DFT results

compound, symmetry, system, theory, remark, result, observed
FeGe₂SeTe₂, "P3m1, No. 156", -, LDA, not the ground state; doubtful, formation energy from the elements 0.0 eV/atom, -
NaCl-type cerium monoxide, -, -, PBE, -, ⟨v_F⟩ 1.316 10⁵ m/s, -
Pb₂BiTaO₆, "Pmm2, No. 25", -, PBE, -, calculated minimum vertical band gap 1.607 eV, -
TaNb₂N₃, "P6̄m2, No. 187", +3% (0001) biaxial strain, PET-OMat-S (machine-learned potential), -, cell volume per atom 12 A^3/atom, -
La₂ScAlO₆, "I4/m, No. 87", uniaxial [100] strain of +2%, PBEsol, -, calculated VBM–CBM gap 3.5 eV, -
W₂Mo₂S₇Se, "Pm, No. 6", -0.8% (001) biaxial strain, r2SCAN+D3(BJ), doubtful, conduction-band effective mass 0.71 m_e, -
γ-Ge3N4, Fd-3m, -, PBEsol, doubtful, E − E(P63/m) 17.63 meV atom⁻¹, -
GaTe (gallium monotelluride), -, ultrathin sheet, HSE06, -, electron affinity 3.6 eV, -
ordered In₀.₂Al₀.₈P, "R3m, No. 160", -, PBE, -, a 3.954 Å; lattice parameter c 48.51 Å; theoretical density 2.865 g/cm3; average nearest-neighbor distance ⟨d_NN⟩ 2.395 Å; d_min(Al–first shell) 2.366 Å; maximum first-shell Al–neighbour separation r_max 2.409 Å, -
GeSb₂Te₄ (GST-124), "R3m, No. 160", -, rev-vdW-DF2, -, calculated minimum vertical band gap 0.239 eV, -
wurtzite AlN, P63mc, -, LDA, -, Voigt–Reuss–Hill shear modulus 123.8 GPa; E_VRH 310.5 GPa; elastic constant C11 396.2 GPa; elastic constant C33 369.8 GPa; elastic constant C44 115.2 GPa, "shear modulus 137 GPa (ceramic, 298 K), Young's modulus 308 GPa (ceramic, 298 K, dense), C11 410 GPa (wurtzite, 300 K), C33 395 GPa (hexagonal, single crystal, 298 K), C44 122.9 GPa (wurtzite)"
FeSi (iron monosilicide), "P6₃/mmc, No. 194", initial structure: wurtzite, LDA, -, "near-Fermi-level density of states (DOS, window half-width ≈ 0.2 eV) 1.034 states/eV per atom; ⟨v_F⟩ 2.698 10⁵ m/s; spin polarisation near the Fermi level -54.35 %; largest atomic spin magnetic moment 1.710 Bohr magnetons", -